Calculations on SrSnS3 (space group No. 186) with DFT (r2SCAN) yield a hole mass (harmonic mean over directions) of 0.696 m_e.

In the lab, Ag2PbGeS4 (orthorhombic, Ama2) shows a band gap of 1.68 eV. With LAK, we obtain for Ag2PbGeS4 (space group No. 12) a calculated band gap of 0.00 eV.